formula, symmetry, theory, result
ordered Sc0.5In0.5N, "P4/mmm, No. 123", DFT-PBEsol, G_VRH 119.9 GPa; Hill Young's modulus EH 297.0 GPa; c11 374.4 GPa; c12 78.92 GPa; c13 123.0 GPa
KTlTe, "Pnma, No. 62", hybrid DFT (HSE06), calculated direct band gap 1.425 eV